O3PbSr (space group No. 140)
functional: MACE-MPA-0 (machine-learned potential)
lowest optical phonon at the zone centre (negative if imaginary): -121.1 cm⁻¹